Calculated properties

We ran PET-OMat-S (machine-learned potential) on monoclinic Ag2PtCuAl2 (C2, #5) and found that its lowest q = 0 optical phonon frequency ν_opt (minus sign if imaginary) is 35.91 cm^-1.
We ran PBEsol on GeBiF5 (C2/c) (on the lattice of SnBiF5) and found that its lowest q = 0 optical phonon frequency ν_opt (minus sign if imaginary) is -205.6 cm^-1, its mean electronic dielectric constant ε_∞ is 2.997 and its zero-frequency electronic refractive index (directional average) is 1.731.
When AgCuAl2O4 (P-6m2) (-3.6% biaxial strain in the (0001) plane) is calculated with LDA+U, the lowest q = 0 optical phonon frequency ν_opt (minus sign if imaginary) is 58.71 cm^-1, the mean electronic dielectric constant ε_∞ is 5.561, the zero-frequency electronic refractive index (directional average) is 2.358 and the optical birefringence (extraordinary minus ordinary) is -0.166.
When ScNb2Mg (P4/mmm) is calculated with BEEF-vdW, the lowest q = 0 optical phonon frequency ν_opt (minus sign if imaginary) is 145.8 cm^-1.
When SrSn2 (I41/amd) is calculated with SevenNet-0 (machine-learned potential), the lowest q = 0 optical phonon frequency ν_opt (minus sign if imaginary) is -42.88 cm^-1.
When cubic Mg2Ta2O7 (Fd-3m, #227) is calculated with SevenNet-l3i5 (machine-learned potential), the lowest q = 0 optical phonon frequency ν_opt (minus sign if imaginary) is -119.8 cm^-1.
When AgAl3 (Pmmm) (on the lattice of NiAl3) is calculated with EAM (force field) (remark: doubtful: it relaxed to a cell whose proportions differ from the given one's by over 8%), the lowest q = 0 optical phonon frequency ν_opt (minus sign if imaginary) is 115.3 cm^-1.
When HfV2WN4 (Pmm2) is calculated with PBEsol, the lowest q = 0 optical phonon frequency ν_opt (minus sign if imaginary) is 151.8 cm^-1.